First-principles data

We ran HSE06 on r2SCAN geometries on GaN (P63mc) at a doping level of 1.2×10²¹ cm⁻³ (2.78% substitution of Ga by Zr) (periodic array of neutral dopants, at the undoped r2SCAN lattice, no spin-orbit coupling) (remark: not checked against measurements) and found that its mean position of the second-lowest Zr d resonance in the conduction band with respect to the valence band top is 5.67 eV, its bottom of the second-lowest Zr d level in the conduction band above the valence band edge is 5.67 eV, its top of the second-lowest Zr d level in the conduction band above the valence band edge is 5.67 eV, its filling fraction of the second-lowest-lying Zr d state in the conduction band is 0.0 % and its share on Zr of the second-lowest Zr d level in the conduction band is 47 %.